First-principles data

compound	case	theory	remark	change in oxygen K-edge X-ray absorption onset energy from that of the same atom without the defect [eV]	E_centroid(with defect) − E_centroid(without defect) for the same atom's O K-edge absorption [eV]
amorphous InGaZnO4	O atom (neighbours Zn at 2.10 Å (which has 4 O), In at 2.11 Å (4 O), In at 2.28 Å (5 O), In at 2.42 Å (5 O); 2.45 Å from the defect) at an O vacancy (charge 0; the missing O was bonded to 3 In; nearest metals In at 1.7 Å, In at 1.8 Å, In at 2.1 Å, Zn at 3.1 Å and In at 3.2 Å)	r2SCAN with half a core hole	such values missed their lab check; a learned potential made the glass	-0.55	-0.63